DFT results

According to r2SCAN+rVV10//rev-vdW-DF2, the reaction Si(CH3)2(N(C(CH3)(NCH3))(CH3))* → Me-amd* + Si(CH3)2* on Ir(111) (Me-amd: N,N'-dimethylacetamidinate) (remark: the same calculation in rev-vdW-DF2 missed its lab check) has an activation energy (E_a) relative to the adsorbed reactant state of 0.32 eV.

According to rev-vdW-DF2, the reaction CH3CH(CH3)NC(CH3)NC(CH3)CH3* + O* → CH3CH(CH3)NC(CH3)NC(CH2)CH3* + OH* on the Cu(111) surface (remark: not checked against measurements) has a reaction energy with each species adsorbed separately of -0.72 eV.

According to r2SCAN+rVV10, the reaction Si-Si + NH3 → Si-NH2 + H-Si of one molecule with one Si-Si bond in amorphous SiC:H with a hydrogen content of 42 at.% (simulation cell Si40C44H60) (at one 2.47 Å bond picked for a low transition state, with the attacked Si bonded to 3 C and 1 Si, and the leaving Si to 3 C and 1 Si at angles of 101°, 110° and 119° to the bond, before the molecule comes) (remark: the glass is a bond-switching model) has a Bader charge on the attacked Si atom of 2.02 e and a net atomic charge of the leaving Si from Bader analysis of 1.96 e.

According to r2SCAN+rVV10, a lone silver (Ag) atom on free-standing pristine monolayer 1H-MoS2, lattice stretched 6% in both in-plane directions (at its landing site) (remark: this method missed its lab check) has a vertical distance from the sheet midplane of 3.09 angstrom.